First-principles data

Formula  Space group  Functional  Result  lab value
Sn3SiGe  Imm2  DFT-r2SCAN  density 5.221 g/cm³; mean distance to the nearest neighbour 2.589 Å; lattice constant a 4.339 Å; lattice constant b 21.90 Å; lattice constant c 6.115 Å; mean distance from Si to its 4 nearest neighbours 2.512 Å  -
Ba6Mg6In4GaGe  P-62m, hexagonal  DFT-PBEsol  density 4.674 g/cm³; mean distance to the nearest neighbour 3.204 Å; lattice constant a 8.046 Å; lattice constant c 9.958 Å; mean distance from Ga to its 9 nearest neighbours 3.195 Å; mean distance from Ge to its 9 nearest neighbours 3.190 Å  -
Co2RuNiCu3  Amm2, orthorhombic  DFT-PBEsol  density 9.936 g/cm³; mean distance to the nearest neighbour 2.463 Å; lattice constant a 3.543 Å; lattice constant b 3.547 Å; lattice constant c 24.91 Å; mean distance from Co to its 12 nearest neighbours 2.491 Å  -
Ca8ZnCd3Si4  Pm-3m, cubic  DFT-r2SCAN  density 3.523 g/cm³; mean distance to the nearest neighbour 3.155 Å; lattice constant a 7.330 Å; mean distance from Zn to its 8 nearest neighbours 3.136 Å; mean distance from Cd to its 8 nearest neighbours 3.187 Å  -
SnPbSeTe  C2, monoclinic  DFT-r2SCAN  density 6.936 g/cm³; mean distance to the nearest neighbour 2.961 Å; lattice constant a 8.883 Å; lattice constant b 9.128 Å; lattice constant c 7.690 Å; β of the conventional cell 125.1 °  -
AgPd7  C2/m  DFT-r2SCAN  density 11.64 g/cm³; mean distance to the nearest neighbour 2.755 Å; lattice constant a 18.88 Å; lattice constant b 2.755 Å; lattice constant c 4.826 Å; β of the conventional cell 104.3 °  -
Au3Sb  Pmmn, orthorhombic  DFT-PBEsol  density 15.34 g/cm³; mean distance to the nearest neighbour 2.864 Å; mean distance from Sb to its 12 nearest neighbours 3.079 Å  -
Cu2SnTe3  Cc, monoclinic  DFT-PBEsol  density 6.228 g/cm³; mean distance to the nearest neighbour 2.581 Å; lattice constant a 7.433 Å; lattice constant b 12.85 Å; lattice constant c 7.447 Å; β of the conventional cell 109.5 °  Cu2SnTe3 (cubic, F-43m): density = 6.29 g/cm³ (calculated from X-ray cell)